DFT results

Compound & System & Method & Remark & Energy relative to the bulk rutile (P42/mnm) phase and free HF and H2O at 0 K [meV per cation] \\
\hline
free-standing TiO$_{2}$(101) thin film (rutile, P42/mnm, 6 cation layers) & 2×1 cell, with 2 × (O replaced by 2 F) on each face per 50 Å² cell & LDA on r²SCAN+rVV10 geometries & not checked against measurements; these methods wrongly put other TiO2 phases below rutile & 6.4 \\